Simulation summary

r2SCAN+rVV10 predicts that a surface O atom (bonded to Ga, and to Si of the adsorbate; 0.3 Å above the adsorbate-free surface's top heavy atom) beside reacted SiH(NMe2)3 (split into C6H18N3Si (on O and Zn) and H (on Ga)) on pristine surface of amorphous InGaZnO4 (at a coverage of 0.86/nm²) (remark: one small patch, and a learned potential made the glass; other products may be lower) has a d(O–Ga) of 1.81 angstrom and an oxygen–silicon bond distance to the adsorbate of 1.60 angstrom. r2SCAN with HSE06 band edges gives phosphorus at an interstitial site in o-HfO2 (space group Pca21) (Δμ_i = 0 for all elements, relative to the elemental phases) (remark: a lower state may be missing; not checked against measurements) a defect formation energy at mid-gap of 4.97 eV and a favoured charge state with the Fermi energy at the middle of the band gap of 3 e. rev-vdW-DF2//r2SCAN+rVV10 gives the etch step (*NH)(*O)2SiF + H(g) → (*O)2SiHF + *NH• (H• breaking the Si-N back bond, from the Si side; NH in place of one of the site's O neighbours) on hydroxylated low-cristobalite SiO2(101) with 4.9 non-geminal silanols per nm² (surface area of 1.63 nm² per cell) (remark: r2SCAN+rVV10 missed its lab check on barriers; semilocal DFT tends to lower or remove radicals' barriers; the product is barely a minimum; the saddle may be that of another motion) a reverse activation barrier, E_a,rev of 0.05 eV. RPBE ΔSCF on r2SCAN+rVV10 geometries gives a C atom (bonded to 2 H, C and Al, and to Ru of the surface; one of 2 alike) of intact adsorbed AlEt3 on bare Ru(0001) (coverage 0.99 per nm²) (remark: not checked against measurements; partly dissociated, with a bond stretched by over 18%) a core-level C 1s binding-energy shift (relative to C bonded to 2 H, C and Al in gaseous AlEt3, after adding the adsorbate-free surface's work function) of -0.44 eV. r2SCAN+rVV10 predicts that an F atom (bonded to Ta; F-Ta 1.87 Å; one of 4 alike) of intact adsorbed TaF5 on Si(100)-(2×1) with the dangling bond of every dimer atom saturated by one H (at a coverage of 0.85/nm²) has a perpendicular height above the outermost heavy atom of the adsorbate-free substrate of 3.4 angstrom. rev-vdW-DF2 gives the surface reaction cyclo[C(CHCH3)CHCHCHCH](ads) → cyclo[C(CHCH2)CHCHCHCH](ads) + H(ads) on Mo(110) a breaking C-H bond distance at the TS of 1.51 angstrom, a transition-state imaginary-mode wavenumber with immobile slab atoms, sign dropped of 934 cm⁻¹, a q_Bader(ads) at the TS of -1.39 e and a zero-point energy contribution to the forward activation barrier of -0.15 eV.